DFT results

With PET-OMat-S+D3(BJ) (machine-learned potential), we obtain for triclinic Cs₂Ge₂ICl₂Br₃ in P1 a VRH shear modulus G of 7.62 GPa, a Young's modulus (Voigt–Reuss–Hill average) of 19.17 GPa, a maximum phonon frequency at Γ (simulation cell) of 254.1 cm⁻¹ and a mixing enthalpy with respect to Cm Cs₂Ge₂Cl₃Br₃ and Cm Cs₂Ge₂I₃Br₃ of 5.716 meV per atom.
With DFT-PBE, we obtain for trigonal In₂BiTe₃ in P3̄m1 (remark: doubtful) a N(E) within ~0.2 eV of EF of 0.406 states/eV per atom.
With DFT-PBE, we obtain for a neutral Al-on-P antisite in Al2PAs in R-3m (52-atom cell) an avg. 1NN radial relaxation around the defect (+ outward, − inward) of 0.277 Å and a largest displacement of a host atom of 0.279 Å.
Calculations on a two-dimensional crystal of monoclinic ZrSnSe₂Te₂ in Pm (1 ML) with DFT-r2SCAN (remark: doubtful: it includes the strain energy of another functional's geometry) yield a formation energy from the elements of -0.74 eV per atom.